Calculated properties

| Compound | Symmetry | Functional | Result |
|---|---|---|---|
| Ba2F2O2 | C2/m, #12 | DFT-r2SCAN | computed band gap 3.86 eV |
| AuIn2Se | Cmc21 | r2SCAN+rVV10 | orbital-resolved DOS at EF for Au 5d (eV⁻¹ per Au atom) 0.049; orbital-resolved DOS at EF for In 5s (eV⁻¹ per In atom) 0.066; orbital-resolved DOS at EF for In 5p (eV⁻¹ per In atom) 0.14; orbital-resolved DOS at EF for Se 4p (eV⁻¹ per Se atom) 0.066 |
| Cd4TeSeS2 | I-42m | DFT-HSE06 | computed band gap 1.59 eV |
| As2CaCdRb2 | P-4m2, #115 | r2SCAN+rVV10 | average volume of rubidium atoms by Bader partitioning 30.7 Å³; average volume of calcium atoms by Bader partitioning 14.5 Å³; average volume of cadmium atoms by Bader partitioning 24.7 Å³; average volume of arsenic atoms by Bader partitioning 42.3 Å³ |
| As2PPt4Sr2 | I-4m2, #119 | DFT-r2SCAN | DOS at EF with SOC 0.58 per eV per atom |
| Y4NiBi | P21/m | DFT-r2SCAN | volume 27.7 Å³/atom |
| PS4Sr | P-1, #2 | r2SCAN+rVV10 | energy separation between the two highest valence bands 0.39 eV |
| Ga2Mn4Zn5 | P2/m, #10 | DFT-r2SCAN | orbital-resolved DOS at EF for Mn 3d (eV⁻¹ per Mn atom) 0.75; orbital-resolved DOS at EF for Zn 3d (eV⁻¹ per Zn atom) 0.011; orbital-resolved DOS at EF for Ga 4s (eV⁻¹ per Ga atom) 0.050; orbital-resolved DOS at EF for Ga 4p (eV⁻¹ per Ga atom) 0.26 |
| AuBa2F6 | Cmce, #64 | DFT-r2SCAN | average volume of barium atoms by Bader partitioning 24.1 Å³; average volume of gold atoms by Bader partitioning 19.6 Å³; average volume of fluorine atoms by Bader partitioning 14.1 Å³ |
| AgLa2OSc | P4/mmm, #123 | DFT-r2SCAN | g(EF) 0.90 per eV per atom |
| GeMgMn | P4/nmm, #129 | DFT-r2SCAN | g(EF) 0.29 per eV per atom |
| Co4NbPt | F-43m, #216 | DFT-r2SCAN | m(Nb) -0.51 μ_B; m(Co) 1.90 μ_B; m(Pt) 0.10 μ_B |